DFT results

Crystal	Case	Method	Remark	Result
β-Si₃N₄(0001) surface with 6.0 NH₂/nm² and 6.0 NH/nm²	reaction N-H* + N-Zr(NMe2)3* → (N)2Zr(NMe2)2* + HNMe2 (later ligand exchange; following N-H* + Zr(NMe2)4 → N-Zr(NMe2)3* + HNMe2; the grafted Zr is bonded to one NH and one NH2 of the surface), in-plane supercell area of 1.50 nm²	transition-state theory on rev-vdW-DF2//r2SCAN+rVV10	r2SCAN+rVV10 missed its lab check on barriers; may be largely strain	decadic logarithm of the unimolecular rate constant in s⁻¹ for barrier crossing at 100 °C 6.1; decadic logarithm of the unimolecular rate constant in s⁻¹ for barrier crossing at 200 °C 7.5; decadic logarithm of the unimolecular rate constant in s⁻¹ for barrier crossing at 300 °C 8.5; decadic logarithm of the unimolecular rate constant in s⁻¹ for barrier crossing at 400 °C 9.2
AlN (wurtzite, overall cation-site occupancy: Mg 25%, Hf 25%, dopants in full columns along c)	mechanically free, Al₂₄Mg₁₂Hf₁₂N₄₈ cell, homogeneous polarity inversion along the layered hexagonal pathway	r²SCAN	not checked against measurements	polarization reversal barrier 60.5 meV per formula unit; E_reversed − E_initial (dopants fixed in place) -1.5 meV per formula unit; switched charge density along c divided by two (P_s) 93.7 μC/cm²